compound & symmetry & method & Poisson's ratio (Hill average) & longitudinal speed of sound in a polycrystal [km/s] & transverse speed of sound in a polycrystal [km/s] & elastic Debye temperature [K] \\
\hline
ZrCo3B & Pm-3m, #221 & HSE12s & 0.308 & 6.813 & 3.591 & 538.4 \\